Task: estimate the r2SCAN+rVV10 with HSE06 band edges result for tetragonal InGaAs<sub>2</sub>(112) [zincblende (110)] with a tetragonal calcium peroxide (001) overlayer.
Answer: barrier height for holes going from CaO<sub>2</sub> to InGaAs<sub>2</sub> -1.30 eV and barrier height for electrons going from InGaAs<sub>2</sub> to CaO<sub>2</sub> 3.25 eV

Q: What does r2SCAN+rVV10 with HSE06 band edges give for cubic silicon(110) with a cubic argon(100) overlayer, fit 3?
A: The barrier height for holes going from Ar to Si is -5.52 eV and the barrier height for electrons going from Si to Ar is 3.78 eV.

Task: estimate the r2SCAN+rVV10 with HSE06 band edges result for rhombohedral alumina(0001) with a hexagonal molybdenum disulfide (0001) overlayer.
Answer: barrier height for holes going from MoS<sub>2</sub> to Al<sub>2</sub>O<sub>3</sub> 1.37 eV and barrier height for electrons going from Al<sub>2</sub>O<sub>3</sub> to MoS<sub>2</sub> -5.38 eV

Q: What does r2SCAN+rVV10 with HSE06 band edges give for cubic magnesium oxide (100) with a tetragonal InGaSb<sub>2</sub>(001) [zincblende (100)] overlayer?
A: The barrier height for holes going from InGaSb<sub>2</sub> to MgO is 3.06 eV and the barrier height for electrons going from MgO to InGaSb<sub>2</sub> is -3.52 eV.

Q: What does r2SCAN+rVV10 with HSE06 band edges give for orthorhombic calcium sulfate (010) with a cubic indium oxide (100) overlayer?
A: The barrier height for holes going from In<sub>2</sub>O<sub>3</sub> to CaSO<sub>4</sub> is 0.282 eV and the barrier height for electrons going from CaSO<sub>4</sub> to In<sub>2</sub>O<sub>3</sub> is -5.33 eV.

Q: What does r2SCAN+rVV10 with HSE06 band edges give for rhombohedral thallium antimony telluride (01-12) with an orthorhombic molybdenum trioxide (100) overlayer?
A: The barrier height for holes going from MoO<sub>3</sub> to TlSbTe<sub>2</sub> is -3.32 eV and the barrier height for electrons going from TlSbTe<sub>2</sub> to MoO<sub>3</sub> is -0.228 eV.

Q: What does r2SCAN+rVV10 with HSE06 band edges give for tetragonal CsAgO(101) with a hexagonal tungsten diselenide (0001) overlayer?
A: The barrier height for holes going from WSe<sub>2</sub> to CsAgO is -0.478 eV and the barrier height for electrons going from CsAgO to WSe<sub>2</sub> is -1.80 eV.

Q: What does r2SCAN+rVV10 with HSE06 band edges give for I-42d ZnSiAs2(101) on Pm-3m BaSnO3(110), fit 2?
A: The barrier height for holes going from ZnSiAs<sub>2</sub> to BaSnO<sub>3</sub> is 2.94 eV and the barrier height for electrons going from BaSnO<sub>3</sub> to ZnSiAs<sub>2</sub> is 2.05 eV.

Q: What does r2SCAN+rVV10 with HSE06 band edges give for tetragonal copper indium diselenide (101) with a tetragonal barium trisulfide (101) overlayer?
A: The barrier height for holes going from BaS<sub>3</sub> to CuInSe<sub>2</sub> is -0.446 eV and the barrier height for electrons going from CuInSe<sub>2</sub> to BaS<sub>3</sub> is 1.26 eV.

Q: What does r2SCAN+rVV10 with HSE06 band edges give for rhombohedral strontium nitride bromide (10-14) with a cubic lithium orthoniobate (110) overlayer?
A: The barrier height for holes going from Li<sub>3</sub>NbO<sub>4</sub> to Sr<sub>2</sub>NBr is -3.09 eV and the barrier height for electrons going from Sr<sub>2</sub>NBr to Li<sub>3</sub>NbO<sub>4</sub> is -0.488 eV.

Q: What does r2SCAN+rVV10 with HSE06 band edges give for tetragonal lead titanate (100) with a rhombohedral Ca<sub>2</sub>AsI(10-14) overlayer?
A: The barrier height for holes going from Ca<sub>2</sub>AsI to PbTiO<sub>3</sub> is 2.40 eV and the barrier height for electrons going from PbTiO<sub>3</sub> to Ca<sub>2</sub>AsI is 1.65 eV.

Q: What does r2SCAN+rVV10 with HSE06 band edges give for orthorhombic silver sulfate (011) with a cubic indium phosphide (110) overlayer?
A: The barrier height for holes going from InP to Ag<sub>2</sub>SO<sub>4</sub> is 1.55 eV and the barrier height for electrons going from Ag<sub>2</sub>SO<sub>4</sub> to InP is -0.226 eV.